Calculated properties

Formula  Case  Functional  Remark  Result
amorphous Al2O3 bearing 7.2 OH per nm², with adsorbed O2  coverage 0.90 × 10¹⁴ cm⁻², molecular state  rev-vdW-DF2//r²SCAN+rVV10  not checked against measurements; one small patch, and a learned potential made the glass; the surface is metastable, as it has a lower form  energy of adsorption, negative when adsorption is favorable -0.13 eV
Ru(chd)(CO)3 adsorbed on Ru(0001) precovered with 5.0 O per nm²  1.59 nm² cell, chd: 1,3-cyclohexadiene  RPBE//rev-vdW-DF2  the same calculation in rev-vdW-DF2 missed its lab check on clean surfaces  E_ad (negative = bound) -0.27 eV; change in adsorption energy relative to the clean surface (positive = weaker binding) 0.93 eV
H adatom on Cl-terminated Si(100)-(2×1) (one Cl per dimer atom)  surface coverage 0.85 /nm²  rev-vdW-DF2//r²SCAN+rVV10  not checked against measurements; a bond of the surface opens  energy of adsorption, negative when adsorption is favorable -1.34 eV; adsorption energy referenced to half a gas-phase H2 molecule 1.09 eV
NH2 on amorphous SiO2 bearing 2.1 nm⁻² –OSi(CH3)3 and 2.1 nm⁻² OH  coverage 0.69 × 10¹⁴ cm⁻², molecular state  HSE06-D3//r²SCAN+rVV10  not checked against measurements; distant slab atoms move, so it may depend on the cell's size; one small patch, and a learned potential made the glass; the surface is metastable, as it has a lower form; at best metastable, as a reacted form is lower in r2SCAN+rVV10  energy of adsorption, negative when adsorption is favorable -0.59 eV
HCl/Ge(111)-(2×2) adatom/rest-atom reconstruction (bare)  coverage 0.60 × 10¹⁴ cm⁻², molecular state  RPBE-D3//r²SCAN+rVV10  the same calculation in r2SCAN+rVV10 missed its lab check  energy of adsorption, negative when adsorption is favorable -0.28 eV
SiH4 adsorbed on the Mo(110) surface precovered with 8.0 × 10^14 O atoms/cm²  supercell area of 1.12 nm²  r²SCAN+rVV10//rev-vdW-DF2  the same calculation in rev-vdW-DF2 missed its lab check on clean surfaces; the layer rearranges into a higher form than its reference, and a lower one may exist; an adsorbed state may be short-lived; it may split as it lands  E_ad (negative = bound) -2.28 eV; change in adsorption energy relative to the clean surface (positive = weaker binding) 0.50 eV
Ru(EtCp)2 adsorbed on fluorinated monoclinic HfO2(-111), with 18.3 F per nm²  coverage 0.76 × 10¹⁴ cm⁻², molecular state  RPBE-D3//r²SCAN+rVV10  not checked against measurements; the surface is metastable, as it has a lower form; a bond of the surface opens  energy of adsorption, negative when adsorption is favorable -0.61 eV
TaCl5 adsorbed on β-Si3N4(0001) with 6.0 NH2 and 6.0 NH per nm²  coverage 0.67 per nm², intact  HSE06-D3//r²SCAN+rVV10  not checked against measurements; a bond of the surface opens  energy of adsorption, negative when adsorption is favorable -1.94 eV
F adatom on a bare rutile-TiO2(110) slab  surface coverage 0.87 /nm²  rev-vdW-DF2//r²SCAN+rVV10  not checked against measurements; a self-trapped state could be lower; the gap nearly closes, so it's sensitive to the cell and method; depends on the slab's thickness  energy of adsorption, negative when adsorption is favorable -2.90 eV; adsorption energy referenced to half a gas-phase F2 molecule -1.72 eV
Rh(acac)(CO)2 adsorbed on the Rh(111) surface  acac: acetylacetonate  r²SCAN+rVV10//rev-vdW-DF2  the same calculation in rev-vdW-DF2 missed its lab check; the slab's lower magnetic state isn't used  E_ad (negative = bound) -3.95 eV; ΔE_form (ref. Rh(s), CH4(g), H2O(g), H2(g)) 7.03 eV